{"compound": "dissociation step *CCC → *C2 + *C on the (111) facet of Mo", "method": "harmonic transition-state theory on optB88-vdW//rev-vdW-DF2", "remark": "the same calculation in rev-vdW-DF2 missed its lab check on barriers", "log10 of the forward rate constant in s⁻¹ (200 °C)": 5.9, "log10 of the forward rate constant in s⁻¹ (300 °C)": 7.1, "log10 of the forward rate constant in s⁻¹ (400 °C)": 8.0, "log10 of the backward rate constant in s⁻¹ (300 °C, per site at unit coverages)": -2.1}
{"compound": "reaction Ir(acac)(CO)2* + H* → Ir(CO)2* + Hacac* on Ir(211)", "system": "Hacac: acetylacetone (enol), acac: acetylacetonate", "method": "harmonic transition-state theory on r²SCAN+rVV10//rev-vdW-DF2", "remark": "the same calculation in rev-vdW-DF2 missed its lab check on barriers", "log10 of the forward rate constant in s⁻¹ (200 °C, per site at unit coverages)": -9.3, "log10 of the forward rate constant in s⁻¹ (300 °C, per site at unit coverages)": -5.3, "log10 of the forward rate constant in s⁻¹ (400 °C, per site at unit coverages)": -2.5, "log10 of the backward rate constant in s⁻¹ (300 °C, per site at unit coverages)": -3.9}
{"compound": "surface reaction cyclo[C(C(C)(CH2))CCC(CH3)(O)CHCH](a) → cyclo[C(C(C)(CH))CCC(CH3)(O)CHCH](a) + H(a) on the Ru(10-11) facet", "method": "harmonic transition-state theory on optB88-vdW//rev-vdW-DF2", "remark": "the same calculation in rev-vdW-DF2 missed its lab check on barriers", "log10 of the forward rate constant in s⁻¹ (200 °C)": 5.4, "log10 of the forward rate constant in s⁻¹ (300 °C)": 6.8, "log10 of the forward rate constant in s⁻¹ (400 °C)": 7.8, "log10 of the backward rate constant in s⁻¹ (300 °C, per site at unit coverages)": 7.2}
{"compound": "the reaction Rh(acac)(cod)* → Rh(cyclo[CH2CH2CHCHCH2CHCHCH])(acac)* + H* on Rh(111) precovered with 2.5 CH3 per nm²", "system": "1.57 nm² cell, acac: acetylacetonate, cod: 1,5-cyclooctadiene", "method": "harmonic transition-state theory on RPBE//rev-vdW-DF2", "remark": "the layer rearranges into a higher form than its reference, and a lower one may exist; the search may have missed a lower arrangement of the layer; may be too fast, as any rise to the separated fragments isn't counted; the reactant is unbound in this method, so this means little", "log10 of the forward rate constant in s⁻¹ (200 °C)": 0.7, "log10 of the forward rate constant in s⁻¹ (300 °C)": 2.8, "log10 of the forward rate constant in s⁻¹ (400 °C)": 4.3}
{"compound": "SiCl2OH(ads) → SiCl2(ads) + OH(ads) on hexagonal MoSi2(10-11) (Si termination)", "method": "harmonic transition-state theory on r²SCAN+rVV10//rev-vdW-DF2", "remark": "the same calculation in rev-vdW-DF2 missed its lab check on barriers", "log10 of the forward rate constant in s⁻¹ (200 °C)": 11.0, "log10 of the forward rate constant in s⁻¹ (300 °C)": 11.4, "log10 of the forward rate constant in s⁻¹ (400 °C)": 11.6, "log10 of the backward rate constant in s⁻¹ (300 °C, per site at unit coverages)": 9.7}
{"compound": "CHNH2* → CNH2* + H* on Al/Ni-terminated NiAl(110)", "method": "harmonic transition-state theory on r²SCAN+rVV10//rev-vdW-DF2", "remark": "the same calculation in rev-vdW-DF2 missed its lab check on barriers", "log10 of the forward rate constant in s⁻¹ (200 °C)": 6.4, "log10 of the forward rate constant in s⁻¹ (300 °C)": 7.8, "log10 of the forward rate constant in s⁻¹ (400 °C)": 8.8, "log10 of the backward rate constant in s⁻¹ (300 °C, per site at unit coverages)": 5.8}
{"compound": "bond scission of adsorbed SiH2OCH(CH3)2 that gives CH3CH(CH3)O* and SiH2* on Si-terminated C54-type TiSi2(111)", "method": "harmonic transition-state theory on rev-vdW-DF2", "remark": "this method missed its lab check on barriers", "log10 of the forward rate constant in s⁻¹ (200 °C)": 9.6, "log10 of the forward rate constant in s⁻¹ (300 °C)": 10.2, "log10 of the forward rate constant in s⁻¹ (400 °C)": 10.7, "log10 of the backward rate constant in s⁻¹ (300 °C, per site at unit coverages)": 11.2}